With r²SCAN molecular dynamics, we obtain for one impact of a neutral 15 eV Ar atom on initially clean buckled-dimer Si(100)-p(2×2) with 10.2 Cl atoms added per nm² (incident at 0° to the surface normal, trajectory 1.55 Å and 1.81 Å from two Cl atoms at 0.7 Å and 1.9 Å below the top respectively, 0 K slab, depth zero at the host's highest atom and increasing inward) (remark: one trajectory, not a mean) an instantaneous separation r between the projectile and its nearest neighbour at 1.3 fs of 3.68 Å, an instantaneous separation r between the projectile and its nearest neighbour at 8.9 fs of 3.10 Å, an instantaneous separation r between the projectile and its nearest neighbour at 16.6 fs of 2.57 Å, an instantaneous separation r between the projectile and its nearest neighbour at 24.6 fs of 2.16 Å, an instantaneous separation r between the projectile and its nearest neighbour at 29.9 fs of 2.07 Å and an instantaneous separation r between the projectile and its nearest neighbour at 33.6 fs of 2.12 Å.

Calculations on one impact of a neutral 50 eV Ar atom on rearranged form of amorphous Si3N4 with F and NH (incident at 55° from the normal, on a line that passes 0.90 Å from H 0.7 Å above the top and 0.89 Å from N at the top, slab at 0 K, depths below the host's highest atom, negative above it) with r²SCAN molecular dynamics (remark: one trajectory, not a mean; a learned potential made the glass) yield an instantaneous separation r between the projectile and its nearest neighbour at 22.6 fs of 1.61 Å, an instantaneous separation r between the projectile and its nearest neighbour at 28.7 fs of 1.88 Å, an instantaneous separation r between the projectile and its nearest neighbour at 63.4 fs of 2.72 Å, an instantaneous separation r between the projectile and its nearest neighbour at 100.7 fs of 2.15 Å, an instantaneous separation r between the projectile and its nearest neighbour at 131.2 fs of 3.06 Å and an instantaneous separation r between the projectile and its nearest neighbour at 173.2 fs of 3.67 Å.